Simulation summary

With PBE+D3(BJ), we obtain for PbSiN2 (P3m1) a volume of 15.0 Å³ per atom. With rSCAN, we obtain for tetragonal HfMgO3 (P4mm) a computed smallest direct gap of 3.053 eV.